Calculations on an O atom (neighbours Ga at 1.83 Å (which has 4 O), Zn at 1.97 Å (3 O), In at 2.13 Å (5 O); 3.14 Å from the defect) at an O vacancy (charge +1; the missing O was bonded to 1 In, 1 Ga and 1 Zn; nearest metals Ga at 1.5 Å, Zn at 2.0 Å, In at 2.4 Å, Zn at 3.0 Å and In at 3.6 Å) in amorphous InGaZnO4 with a low mass density of 5.24 g cm⁻³ with r2SCAN (remark: a learned potential made the glass; this form is never the stable one in HSE06) yield a s-orbital spin population in the atom's PAW sphere of 0.007 electrons and a n_p↑ − n_p↓ within the atomic PAW sphere of 0.066 electrons.